Computed values

hybrid DFT (HSE06) gives a nearest-neighbor Sr_Hf–W_Hf pair in ordered Hf0.5Zr0.5O2 (Pc, No. 7) (polar orthorhombic phase, Hf and Zr in alternate (001) planes, charge +1, spin 1/2, about C1 symmetry, nucleus: W with 7 O at 1.77 to 2.30 Å, part of the defect, 3.77 Å from the atom with the most spin) (remark: transition-metal guests' couplings missed their lab check; this charge is never the stable one; the PAW potential made test molecules' isotropic parts too large; the isotropic part lacks core polarization; in a test radical the isotropic part was over 25% off the all-electron value) a smallest-magnitude principal value of A(¹⁸³W) of -0.03 MHz, a ¹⁸³W hyperfine tensor principal value of intermediate magnitude of -0.13 MHz and a largest-magnitude principal value of the ¹⁸³W hyperfine tensor of -0.14 MHz.